Computed values

vdW-DF2 run on In₂GaAs₂Sb(10-10) (P-3m1, no. 164), 13.6 Å slab (remark: doubtful: it includes the strain energy of another functional's geometry) finished: surface energy γ = 0.26 J/m2
MACE-MPA-0 (machine-learned potential) run on V₂MoO₆(001) (P4₂/mnm, no. 136), 8.2 Å slab finished: surface energy γ = 1.12 J/m2